Simulation summary

[HSE06@PBE] InGaAl2N4 (P3m1), +2% biaxial strain in the (11-20) plane: calculated direct band gap = 1.804 eV
[LAK] GeSnO4 (Cmmm), -3% uniaxial deformation along [010]: calculated direct band gap = 2.172 eV
[HSE06@PBE] NaNbS2 (P63/mmc): calculated direct band gap = 1.898 eV
[GW (G0W0 from LDA)] wurtzite GaN (P63mc): calculated direct band gap = 3.256 eV; vs experiment: band gap 3.39 eV (2H, 300 K)